Simulation summary

PBEsol gives β-LiGaO2 (-1% strain applied along the [010] axis) a mh* (harmonic average over directions) of 1.058 m_e, an E_strain of 0.432 meV atom⁻¹ and a uniaxial stress σ (positive in tension) of -1.056 GPa.
PBEsol gives TiO2(B) in C2/m, no. 12 a mh* (harmonic average over directions) of 3.658 m_e. Experimentally, TiO2 (anatase, I41/amd) has a hole mass of 0.8 m_e.